Computed values

| Formula | Case | Functional | Remark | Si-29 contact hyperfine constant [MHz] | Anisotropic part b of the silicon-29 hyperfine interaction (where A∥ = a + 2b) [MHz] |
|---|---|---|---|---|---|
| 4H-SiC | $\mathrm{Al_{Si}}$-$\mathrm{F_{i}}$, 4H polytype, charge -1, spin 1/2, on the hexagonal site of Si, about C1 symmetry, nucleus: Si with 4 C at 1.83 to 1.89 Å, 1.83 Å from the atom with the most spin, mean of 2 alike | PBEsol on HSE06 geometries | this charge is never the stable one; the isotropic part lacks core polarization | 19.5 | -1.01 |